We ran a mean-field microkinetic model on optB88-vdW//rev-vdW-DF2 (worse than guessing on published processes) on W deposition on an W(110) substrate by thermal ALD with sequential exposures to WCl₆ and then CH₃OH (doses: 10 Pa for 2 s then 100 Pa for 10 s, with 5 s purges) (remark: this model missed its lab check; saturation is unsure, as dense layers rebuild the surface; no growth of W, with solid WCl3 favoured; that may be false, as this functional puts deposition too far uphill) and found that its net W atom uptake per ALD cycle at 200 °C is 0.00 atoms/nm².